Simulation summary

ZnBeSe<sub>2</sub> (I-42d) was studied in the RPA on a second structure type (on r²SCAN's orbitals), where its relative energy of the α-NaFeO2-type form by the RPA equals 466 meV per atom and its absolute RPA energy difference from the α-NaFeO2-type form equals 466 meV per atom.

Within the RPA on a second structure type (on r²SCAN's orbitals), In<sub>2</sub>GeSe (I-42d) is found to have a relative energy of the α-NaFeO2-type form by the RPA of 123 meV per atom and an absolute RPA energy difference from the α-NaFeO2-type form of 123 meV per atom.

Ga<sub>2</sub>GeSe (I-42d) was studied in the RPA on a second structure type (on r²SCAN's orbitals), where its relative energy of the α-NaFeO2-type form by the RPA equals 298 meV per atom and its absolute RPA energy difference from the α-NaFeO2-type form equals 298 meV per atom.